First-principles data

AuPbBi in F-43m | WC (remark: doubtful: it includes the strain energy of another functional's geometry) | relative energy E_rel (reference: P3m1 structure): -49.35 meV atom⁻¹
zinc-blende ZnS in F-43m | rVV10 | relative energy E_rel (reference: P3m1 structure): -1.08 meV atom⁻¹
4H-SiC, started as P63mc | PET-MAD-S 1.6+D3(BJ) (machine-learned potential) | relative energy E_rel (reference: P3m1 structure): 1.34 meV atom⁻¹
NaCl-type CdS | SevenNet-l3i5 (machine-learned potential) | relative energy E_rel (reference: P3m1 structure): 135.9 meV atom⁻¹